When the Σ7 (321)[-111] symmetric tilt grain boundary in fcc Al is calculated with DFT-r2SCAN (remark: this method missed its lab check), the excess energy of the grain boundary per unit area is 0.642 J/m² and the Vxs/A is 0.44 Å. We ran PBE0-D3(BJ)//ωB97X-D3(BJ) on the reactant complex of the gas-phase silylation GaF3 + Si2H6 → Ga(SiH3)F2 + SiH3F (singlet) (remark: not checked against measurements) and found that its relative enthalpy ΔH at 298 K (isolated reactants taken as zero) is -38.8 kJ mol⁻¹.